{"formula": "L12 Ni3Fe", "sg": "Pm-3m, no. 221", "case": "(311) surface, thickness t = 4.2 Å", "xc": "r²SCAN", "surface energy [J/m²]": 2.63}
{"formula": "NbRu2RhAl2", "sg": "P4mm, no. 99", "case": "cobalt incorporated on the ruthenium sublattice (14-fold site), 1 of 8 replaced", "xc": "r²SCAN", "energy of substitution [eV]": 0.90}
{"formula": "Pb3Se2Te", "sg": "P-3m1, no. 164", "case": "(11-20) surface, thickness t = 8.8 Å", "xc": "HSE", "VBM depth below vacuum [eV]": 5.09}
{"formula": "Hf3Ti3Mo2N8", "sg": "P2/m, no. 10", "xc": "r²SCAN", "average volume per atom [Å³/atom]": 10.5}
{"formula": "Pb3SnSe4", "sg": "I4/mmm, no. 139", "case": "neutral lithium interstitial, cell size N_atoms = 32", "xc": "r²SCAN", "remark": "doubtful: the cells may differ in a second way, such as a distortion that only some of them made, so their differences needn't come from the stated change", "largest displacement of a host atom [Å]": 0.371}
{"formula": "CrZrCN", "sg": "R3m, no. 160", "xc": "GGA-PBEsol", "remark": "not the ground state", "a-axis lattice constant [Å]": 3.140, "unit-cell edge length c [Å]": 14.59, "calculated density [g cm⁻³]": 6.765, "average distance from each atom to its closest neighbor [Å]": 2.135, "shortest nearest-neighbor distance [Å]": 2.076}
{"formula": "InGa2Sn", "sg": "P4/nmm", "case": "(100) surface, 4.9 Å film", "xc": "TM", "work function φ [eV]": 4.31}
{"formula": "zircon-type lutetium vanadate", "case": "iron incorporated on the vanadium sublattice, 1 of 6 replaced", "xc": "r2SCAN+rVV10", "energy of substitution [eV]": 6.01}
{"formula": "Rb2CuCl2Br2", "sg": "P21/c", "xc": "r²SCAN", "remark": "doubtful: the moment doesn't fit the electron count, so bands are partly filled on this k-mesh", "maximum site-projected spin moment [Bohr magnetons]": 0.468}
{"formula": "Ta2Te2Se", "case": "neutral Se vacancy in a sheet, 30-atom cell, from the pure elements", "xc": "DFT-LDA", "remark": "doubtful: it includes the strain energy of another functional's geometry", "E_f [eV]": 3.33}
{"formula": "Ti2VSi2Ge", "sg": "Cmmm, no. 65", "case": "(100) surface, thickness t = 10.6 Å", "xc": "r²SCAN", "surface energy [J/m²]": 1.56}
{"formula": "Fe2Ir3", "sg": "R-3m", "xc": "r²SCAN", "net magnetization [μB/atom]": 1.29}